DFT results

Within HISS, an O vacancy near the interfaces of HfO2 over SiO2 on Si(110) (in amorphous SiO2, 0.8 Å from interface 1 with the upper Si(110) face, site coordinated by 2 Si) (remark: one site in one model; the same calculation in HSE06 missed its lab check) is found to have a transition level above valence band of Si (+1/0) of 0.43 eV. Within r²SCAN, B on Si's site with added H near the interface of SiO2 on Si(001) (7.8 Å into the Si from interface 1) (remark: one site in one model; one charge is only metastable; the passivant doesn't stay bonded at the defect; the same calculation in HSE06 missed its lab check) is found to have a transition level above valence band of Si (-1/-2) of 1.32 eV.